Simulation summary

Ca3InO [#221], external pressure of 6 GPa by hybrid DFT (HSE06) -> density of states within about 0.2 eV of the Fermi level 0.541 states/eV per atom